DFT results

- LiTiRhSn (F-43m): TASK directionally averaged hole effective mass (harmonic mean) 0.859 m₀